DFT results

Calculations on gas-phase negative ion formation via e⁻ + MoFCl → MoCl + F⁻ with CCSD(T)//ωB97X-D3(BJ) (remark: not checked against measurements) yield a thermochemical reaction threshold ΔE(0 K) of 1.76 eV.
Calculations on the gas-phase dissociative electron attachment e⁻ + CH2=CHCN → CHCHCN⁻ + H (parent molecule: acrylonitrile) with CCSD(T)//ωB97X-D3(BJ) (remark: not checked against measurements) yield a thermochemical reaction threshold ΔE(0 K) of 2.94 eV.
Calculations on the I-loss channel forming ReI3⁻ in DEA to gaseous ReI4 with B2GP-PLYP-D3(BJ)//ωB97X-D3(BJ) (remark: not checked against measurements) yield a thermochemical reaction threshold ΔE(0 K) of -0.18 eV.
Calculations on the gas-phase dissociative ionization e⁻ + AgCl(NH3) → AgCl⁺ + NH3 + 2 e⁻ with PBE0-D3(BJ)//ωB97X-D3(BJ) (remark: not checked against measurements) yield a thermochemical reaction threshold ΔE(0 K) of 11.15 eV.
Calculations on the gas-phase dissociative electron attachment e⁻ + ZnH(OtBu) → ZnH + OtBu⁻ with ωB97M-V//ωB97X-D3(BJ) (remark: not checked against measurements) yield a thermochemical reaction threshold ΔE(0 K) of 2.03 eV.
Calculations on the gas-phase dissociative ionization e⁻ + IMe → C5H7N2 (SMILES [CH2]n1[c-][n+](C)cc1) + H⁺ + 2 e⁻ (parent molecule: 1,3-dimethylimidazol-2-ylidene) with PBE0-D3(BJ)//ωB97X-D3(BJ) yield a thermochemical reaction threshold ΔE(0 K) of 17.53 eV.
Calculations on the gas-phase dissociative ionization e⁻ + iPr-fmd → (CH3)2CHNCNCH(CH3)2 + H⁺ + 2 e⁻ (parent molecule: the neutral radical of the N,N'-diisopropylformamidinato ligand) with B2GP-PLYP-D3(BJ)//ωB97X-D3(BJ) (remark: not checked against measurements) yield a thermochemical reaction threshold ΔE(0 K) of 14.79 eV.
With ωB97M-V//ωB97X-D3(BJ), we obtain for the gas-phase dissociative electron attachment e⁻ + TeEtF → TeEt + F⁻ (remark: not checked against measurements) a thermochemical reaction threshold ΔE(0 K) of 0.22 eV.
With CCSD(T)//ωB97X-D3(BJ), we obtain for the gas-phase dissociative electron attachment e⁻ + Se(SiMe3) → Se⁻ + SiMe3 (remark: not checked against measurements) a thermochemical reaction threshold ΔE(0 K) of 1.44 eV.
With PBE0-D3(BJ)//ωB97X-D3(BJ), we obtain for the gas-phase dissociative electron attachment e⁻ + GeMe2(OMe) → GeMe2 + OCH3⁻ (remark: not checked against measurements; a structure keeps a stray imaginary mode) a thermochemical reaction threshold ΔE(0 K) of 1.23 eV.
With B2GP-PLYP-D3(BJ)//ωB97X-D3(BJ), we obtain for the gas-phase dissociative ionization e⁻ + Ru(cod)(CO) → Ru(CO) + cod⁺ + 2 e⁻ (cod: 1,5-cyclooctadiene) (remark: not checked against measurements) a thermochemical reaction threshold ΔE(0 K) of 11.70 eV.
Calculations on the gas-phase dissociative electron attachment e⁻ + RuEt(CO) → RuEt⁻ + CO with PBE0-D3(BJ)//ωB97X-D3(BJ) (remark: not checked against measurements) yield a thermochemical reaction threshold ΔE(0 K) of 1.84 eV.